Calculated properties

Formula, Symmetry, Case, Method, Remark, Result
ferroelectric LiTaO3, "R3c, No. 161", N at an interstitial site, G0W0 from r²SCAN + r²SCAN relaxation energies, a lower state may be missing; the host's gap is unsure; not converged with the cell's size; not checked against measurements, (3+/2+) triple donor level above the valence band 2.16 eV; (0/−) acceptor level above the valence band 3.43 eV
"Br2 on the Si(100)-(2×1):Cl surface, one Cl on every dimer atom", -, associative (non-dissociative) adsorption at 0.85 nm⁻², r²SCAN+rVV10, -, net Bader charge of the adsorbate 0.01 e; vacuum-level change caused by the adsorbate 0.03 eV
isolated Ir adatom at an Zn-alloyed B-type step edge on Ir(111) (Zn in alternate edge sites), -, -, r²SCAN+rVV10, "this method missed its lab check on barriers; the adatom is metastable, as it's lower once it enters or rearranges the surface; the added element's arrangement is assumed", "migration barrier on the upper terrace, by hopping 0.403 eV; edge-diffusion activation barrier at the lower step edge (hop mechanism) 0.722 eV; energy barrier for an adatom at the upper step edge to hop down to the lower terrace 1.125 eV; step-edge (Ehrlich–Schwoebel) barrier for interlayer hopping, descent saddle minus terrace saddle 0.518 eV"
theta-Al2O3, -, "pair made of H at an interstitial site and O-site F, minimum-energy configuration at every charge state", HSE, a charge isn't stable at this strain; not checked against measurements, "shift of the defect formation energy on +1.5% hydrostatic volume change, q = -2, Fermi level pinned at the valence band maximum -206 meV"
gaseous dicobalt octacarbonyl (Co2(CO)8), -, "Co atom (bonded to 5 C and Co; one of 2 alike), in the isolated-molecule limit", HSE06 ΔSCF on r²SCAN+rVV10 geometries, "its calibration, in a metal, may not carry over; less sure for a transition metal in a compound", "Co 2p3/2 CEBE (vs. vacuum, calibrated to one measured line) 787.07 eV"
second intermediate in the aqueous cleavage of the Hf-N bond of Hf(OH)3-NH2 (a cluster model of the oxidised surface of a nitride of Hf) by HF2⁻, -, "3 further explicit waters, etchant at 1 mol/L, a path on which the metal first binds the new group; at this point: with the bond whole and a new group other than water on the metal", B3LYP-D4/C-PCM, -, Hf–N(leaving group) distance 2.412 Å
gaseous IrF3, -, partial pressure 10 Pa in 100 Pa of N2, unimolecular rate theory on CCSD(T)//PBE0-D3(BJ), the same calculation in ωB97M-V missed its lab check on main-group rates; the program warned about an electronic state, "log₁₀ k_uni,tot (s⁻¹), upper bound for one-step decomposition at T = 100 °C -27.3; log₁₀ k_uni,tot (s⁻¹), upper bound for one-step decomposition at T = 200 °C -19.0; log₁₀ k_uni,tot (s⁻¹), upper bound for one-step decomposition at T = 300 °C -13.7; log₁₀ k_uni,tot (s⁻¹), upper bound for one-step decomposition at T = 400 °C -10.0"
CH3Br* on the N-terminated ε-TaN(10-11) surface, -, -, rev-vdW-DF2, this method missed its lab check, "adsorption energy E_ads (negative = bound) -1.27 eV; E_form (ref. CH4(g), HBr(g), H2(g)) -0.51 eV"
elementary step SiO* + * → O* + Si* on Ru(0001) with 15.7 Si/nm² pre-adsorbed, -, supercell area of 1.02 nm², harmonic transition-state theory on rev-vdW-DF2, "this method missed its lab check on clean surfaces' barriers; the layer is metastable; a lower path, on which other bonds change too, may exist; no saddle was found on the path", "lg(k_fwd/s⁻¹) at 200 °C 4.3; lg(k_fwd/s⁻¹) at 300 °C 6.0; lg(k_fwd/s⁻¹) at 400 °C 7.2; log₁₀(k_−1/s⁻¹), reverse step, per site with θ = 1 for each reacting adsorbate, T = 300 °C 8.4; log10 of the reactive sticking coefficient at 300 °C 0.0"
isolated neutral C–Ir diatomic system, -, "lowest electronic state found, head-on collision, vs. center-of-mass energy", scalar-relativistic MP2, "not checked against measurements; lacks spin-orbit coupling, which matters here", internuclear separation at closest approach for E = 1 eV 1.245 Å; internuclear separation at closest approach for E = 3 eV 1.218 Å; internuclear separation at closest approach for E = 10 eV 1.144 Å; internuclear separation at closest approach for E = 30 eV 1.019 Å; internuclear separation at closest approach for E = 100 eV 0.833 Å
fluorinated silica glass (SiOF) at 7 at.% F (simulated as Si36F8O68), -, "reaction Si-O + H2 → Si-H + H-O of one molecule with one Si-O bond, one site chosen for a low TS energy: bond length 1.62 Å, Si under attack bound to 1 F and 3 O, departing O bound to 2 Si, ∠Si–O–Si = 135°", r²SCAN+rVV10, this method missed its lab check on reaction energies; the glass is a bond-switching model, "ΔGr (T = 25 °C, pi = 1 bar for every gas) 1.32 eV; ΔGr (T = 400 °C, pi = 1 bar for every gas) 1.78 eV; ΔGr (T = 900 °C, pi = 1 bar for every gas) 2.38 eV"
"In-Ga-Zn oxide (amorphous, 2:1:1 metal atomic ratio)", -, "O atom (bonded to 2 In and 1 Zn at 1.90 to 2.13 Å), defect-free, melt-quenched sample 3", r²SCAN with semicore states, such values missed their lab check; a learned potential made the glass, ¹⁷O QCC (C_Q) 5.37 MHz
the Σ5 (210)[001] symmetric tilt grain boundary in fcc Al, -, "pulled along its normal at 0 K with the lateral lattice held, 32-site bicrystal 4.0 Å across at its narrowest with boundaries 15 Å apart, 450 eV cutoff", GGA-PBEsol, not checked against measurements; usually a few % past an instability, maximum normal stress in a first-principles tensile test 11.0 GPa
MgO, Fm-3m, interstitial Ag, DD-RSH-CAM, a lower state may be missing; the carriers may be the host's own; a charge may not be stable; a further charge may be stable; this method missed its lab check, maximum stable charge state 3 e
gaseous RhF5, -, -, PBE0-D3(BJ), -, dipole moment (magnitude) 1.08 D; E_HOMO -10.41 eV; computed frontier orbital energy gap 3.10 eV; zero-point vibration energy 30.3 kJ mol⁻¹; entropy S°(T) at T = 298 K 358 J/(mol K)
aluminum nitride (AlN), -, "Al-site Ru, spin magnetic moments of 0 and 1 μB in charge states +1 and 0, respectively", r²SCAN + one-dimensional multiphonon theory with HSE06 coupling, "from an extrapolated curve; other routes probably dominate; such values missed their lab check badly, and real capture can be far faster", "direct multiphonon electron capture cross-section at 300 K, charge state +1 8.8e-22 cm²"
TiN(100) (clean surface), -, "surface Ti atom (bonded to 5 N, and to 2 C of the adsorbate; 0.1 Å below the adsorbate-free surface's top heavy atom) beside intact adsorbed thiophene, adsorbed at an areal density of 0.86/nm²", r²SCAN ΔSCF on r²SCAN+rVV10 geometries, "its lab check passed, but had no case like this", binding energy offset of the titanium 2p3/2 photoemission peak from the substrate's own peak 0.16 eV; initial-state component of the Ti 2p3/2 binding energy shift with respect to the substrate line 0.23 eV; screening component of the substrate-referenced titanium 2p3/2 binding-energy shift -0.07 eV
dissociative electron attachment to gas-phase HfClBr2 yielding Br⁻ and HfClBr, -, -, CCSD(T)//ωB97X-D3(BJ), not checked against measurements, thermochemical reaction threshold ΔE(0 K) 1.15 eV
gas-phase reaction Zr(CH3)2Cp2 → Zr(CH2)Cp2 + CH4, -, -, optB88-vdW//PBE0-D3(BJ), not checked against measurements, enthalpy of reaction at 298 K 141.4 kJ mol⁻¹
β-Ga2O3 (space group C2/m) doped with 3.2×10²¹ cm⁻³ Sc (8.33% substitution on the Ga sublattice), -, "ordered neutral dopants, site CN = 6 (O neighbors), undoped-host lattice (r2SCAN), w/o SOC", r²SCAN, not checked against measurements, centre of the Sc d level in the conduction band measured from the top of the valence band 5.93 eV; minimum energy E_min of the Sc d-derived band in the CB (vs. VBM) 5.55 eV; E_top − E_VBM for the Sc d level in the conduction band 6.45 eV; Sc d-level filling in the conduction band 0.0 %; Sc-projected weight of the Sc d resonance in the conduction band 73 %
porous OSG (SiCOH) with CH3/Si = 2/3 (Si27C18O45H54 cell), -, "reaction Si-CH3 + H2O → Si-OH + CH4 of one molecule with one Si-CH3 bond, average of 3 typical bonds", r²SCAN+rVV10, "barely checked against measurements; the glass is a bond-switching model; probably about 0.2 eV too low, to judge by coupled cluster on molecules", ETS (vs. free gas + empty glass) 1.82 eV; activation energy relative to the molecule's lowest-energy state next to the bond 2.22 eV
monoclinic HfO2, "P21/c, No. 14", Hf-site Mg, HSE, this charge state isn't settled, "shortest Mg–O bond length, q = -2 2.03 Å; magnesium displacement from the lattice site in the -2 charge state 0.09 Å"
bare TiN(100) versus amorphous SiO2 with 4.1 OH per nm², -, "initial uptake of RuO4 after the inhibitor butanethiol (100 Pa; a full layer wherever it stays), p_precursor = 10 Pa", transition-state theory on optB88-vdW//r²SCAN+rVV10 (no better than guessing on published processes), "r2SCAN+rVV10 missed its lab check on sticking probabilities; first steps on ideal surfaces, not a film's selectivity; one patch of a glass that a learned potential made; the limits are for a further step that takes 1 s or no time; the slab has a lower form; this approach missed its lab check on selectivity; uptake on TiN(100) is rough", lower limit of log10 of the uptake rate on TiN(100) over that on SiO2 at 150 °C -2.0; lower limit of log10 of the uptake rate on TiN(100) over that on SiO2 at 250 °C -1.4; lower limit of log10 of the uptake rate on TiN(100) over that on SiO2 at 350 °C -1.1; upper limit of the common logarithm of the ratio of the uptake rate on the (100) surface of TiN to that on SiO2 at 150 °C 10.1; upper limit of the common logarithm of the ratio of the uptake rate on the (100) surface of TiN to that on SiO2 at 250 °C 10.6; upper limit of the common logarithm of the ratio of the uptake rate on the (100) surface of TiN to that on SiO2 at 350 °C 11.0
gas-phase reaction Hf(OtBu)4 → Hf(OtBu)3 + OtBu, -, -, ωB97M(2)//PBE0-D3(BJ), not checked against measurements, bond dissociation enthalpy at 298 K 504.0 kJ mol⁻¹
B at the Σ13 (431)[-111] symmetric tilt grain boundary in bcc Mo, -, one solute atom per 1.01 nm², r²SCAN, only its sign was checked against measurements, "Rice-Wang strengthening energy per solute atom (positive = strengthening, negative = embrittling), solute in its most stable site on either fracture surface 0.32 eV; segregation-induced change in ideal work of fracture per unit area, solute at its most stable site on either fracture surface 0.05 J/m2"
Cu, "Fm-3m, No. 225", "cleavage through a sheet of P on Cu sites in the (111) plane, 1 P per 4 primitive in-plane unit cells (planar density 4.52 × 10¹⁴ cm⁻²), electrically neutral cell, fracture plane between layers initially 2.06 Å apart", r²SCAN, this method missed its lab check, "change in relaxed work of separation per P atom (bulk-to-surface segregation energy, negative if embrittling) -0.96 eV; relaxed (W_sep − W_sep,pure)/W_sep,pure -22.0 %"
cubic In2O3 (Ia-3) doped with 1.9×10²¹ cm⁻³ Ti (6.25% of the In sites), -, "neutral dopants periodically arranged on sites of symmetry 2 with 6-fold oxygen coordination, undoped lattice constants from r2SCAN, SOC omitted", r²SCAN, "not checked against measurements; another form is close in energy, and other methods may prefer it", centre of the Ti d level in the conduction band measured from the top of the valence band 3.89 eV; minimum energy E_min of the Ti d-derived band in the CB (vs. VBM) 3.60 eV; E_top − E_VBM for the Ti d level in the conduction band 4.50 eV; Ti d-level filling in the conduction band 0.0 %; Ti-projected weight of the Ti d resonance in the conduction band 71 %
Th at the coincidence interface of Ir(111) with bcc Ta(110), -, "one solute atom per 0.77 nm², matched at 6:5 surface cells, rotated by 19.5°, Ta strained by 0.8% and -1.3%", r²SCAN, "this method missed its lab check; an idealized interface, with no sites tried inside the Ta; the conductor would break within itself first", "solute-induced change in the work of separation per solute atom in the Rice-Wang model, solute on the Ir side after fracture (negative = embrittling) -3.74 eV; change in ideal work of separation per area, solute remaining on the Ir surface -0.78 J/m2"
intermetallic CuAl, "C2/m, No. 12", "randomly placed Al atoms on Cu sites, defect-to-lattice-site ratio 3.0:100, corresponding to 6% of the copper positions", LDA on PBEsol geometries, -, N(EF) 0.24 states/(eV atom)
"Hf–O bond scission in Hf(OH)3-OHf(OH)3, a molecular model of HfO2, via acidic hydrolysis with H3O⁺ in water", -, "1 further explicit water, etchant at 1 mol/L, hydrolysis", LC-ωPBE-D3(BJ)/SMD//B3LYP-D4, "this method missed its lab check; the change with temperature is unreliable; the metal has fewer neighbors than in many solids, so may react far more easily than its film; the metal may hold too few waters; with so few waters the separated reactants lie too high, so the etchant seems too reactive; ωB97M-V's barriers on metals are below measured ones; forms with a further bridge, which can be much lower, were left out", common logarithm of the transition-state theory (TST) rate per bond per second in 1 molar etchant at 80 °C 4.2; common logarithm of the transition-state theory (TST) rate per bond per second in 1 molar etchant at 160 °C 5.7
the gas-phase reaction GaI3 + H2S → GaI2(SH) + HI, -, -, ωB97M-V//PBE0-D3(BJ) in PySCF, not checked against measurements; the barrier from the reactants' complex may be much higher, "enthalpy of activation, ΔH‡, at T = 298 K for a single step, with separated reactants as the zero of enthalpy 36.8 kJ mol⁻¹"
NH2 adsorbed on W(110)-(2×1)-O with 0.5 ML O in threefold hollows, -, associative (non-dissociative) adsorption at 0.88 nm⁻², r²SCAN+rVV10, -, length of the shortest adsorbate-to-surface N-W bond 2.12 Å; maximum change in N–H bond length upon adsorption -0.010 Å